Simulation summary

Calculations on a surface Si atom (bonded to 3 Si, and to Si of the adsorbate; level with the adsorbate-free surface's top heavy atom) beside the adsorbed product of the step Si-H* + Si(nPr)(OMe)3 → Si-Si(nPr)(OMe)2* + MeOH on Si(100)-(2×1), with one H on each dimer atom (coverage 0.85 per nm²) with r2SCAN ΔSCF on r2SCAN+rVV10 geometries (remark: its lab check passed, but had no case like this; the product may have lower forms) yield an EB(Si 2p3/2) (adsorbate-free surface E_vac = 0, calibrated to one experimental line) of 103.81 eV, a Si 2p3/2 core-level shift with respect to the substrate line of -0.04 eV, a Si 2p3/2 BE shift from the substrate line (initial-state part only) of -0.17 eV and a final-state relaxation term in BE(Si 2p3/2) − BE(substrate Si 2p3/2) of 0.13 eV.